Bi3O4Br (space group P4/mmm) was studied in PBEsol+D3, where its E_f equals -1.43 eV atom⁻¹.